First-principles data

With a mean-field microkinetic model on rev-vdW-DF2 (worse than guessing on published processes), we obtain for thermal ALD Ru on Ru(0001), pulse sequence RuOF₄ → CH₃CH₂I → H₂ (doses: 10 Pa for 2 s then 100 Pa for 10 s then 100 Pa for 10 s, with 5 s purges) (remark: this model missed its lab check; by-products leave only because the model's crowding weakens their binding; self-limited growth) a net Ru GPC at 400 °C of 0.66 atoms/nm².
With a mean-field microkinetic model on rev-vdW-DF2 (worse than guessing on published processes), we obtain for thermal ALD of RuSi on Ru/Si-terminated CsCl-type RuSi(110) from RuCp2, then SiH3CH3 (doses: 10 Pa for 2 s then 100 Pa for 10 s, with 5 s purges) (remark: this model missed its lab check; growth from the precursor alone may be false; the model has no sink for the precursor's carbon, so any that stays limits growth; no growth of RuSi, with solid C favoured; that may be false, as this functional puts deposition too far uphill) a net Ru GPC at 200 °C of 0.00 atoms/nm², a net Si GPC at 200 °C of 0.00 atoms/nm², a net Ru GPC at 300 °C of 0.00 atoms/nm², a net Si GPC at 300 °C of 0.00 atoms/nm², a net Ru GPC at 400 °C of 0.00 atoms/nm² and a net Si GPC at 400 °C of 0.00 atoms/nm².